Ta2Cd4O9 (space group No. 14) / DFT-r2SCAN / K0 170 GPa
(10-1) copper(I) vanadate surface (space group No. 15), on: cation / r²SCAN+U / CO adsorption energy at a metal or metalloid cation site -1.52 eV / H2O adsorption energy at a metal or metalloid cation site -1.01 eV / relative energy of adsorption ΔEad(CO) − ΔEad(H2O) at a surface metal or metalloid ion -0.51 eV
TeSeO4 (space group No. 46) / DFT-r2SCAN / formation energy -0.9 eV/atom
Sn3MgAg2Se4S4 (space group No. 12) / DFT-r2SCAN / atomic volume 24 Å³/atom
(0001) CaPoO3 surface (space group No. 148) / DFT-r2SCAN / VBM depth below vacuum 3.4 eV
PbO (space group P4/ncc) / HSE06+D3 / formation energy -1.0 eV/atom [lab value: PbO (phase not stated): formation enthalpy -52.1 kcal/mol, or -1.13 eV/atom (298 K)]
MgSc3N (space group No. 221) / DFT-r2SCAN / shear modulus μ 61 GPa / Young's modulus 152 GPa
La6PdI8 (space group R-3) / r²SCAN+rVV10 / magnetic moment per atom 0.0 Bohr magnetons per atom